Simulation summary

When intermetallic CaPdIn<sub>2</sub> (space group Cmcm) is calculated with GGA-PBEsol (remark: without LO-TO splitting), the highest optical phonon frequency at Γ is 193 cm-1. We ran SevenNet-0 (machine-learned potential) on Cu2SnP2 (space group P-3m1) (remark: without LO-TO splitting) and found that its highest optical phonon frequency at Γ is 306 cm-1. We ran GGA-PBEsol on hafnium niobium nitride (HfNbN<sub>2</sub>) (space group Pbcm) (remark: without LO-TO splitting) and found that its highest optical phonon frequency at Γ is 661 cm-1. We ran SevenNet-0 (machine-learned potential) on AsSc<sub>3</sub>Te<sub>3</sub> (space group P2<sub>1</sub>/m) (remark: without LO-TO splitting) and found that its highest optical phonon frequency at Γ is 202 cm-1.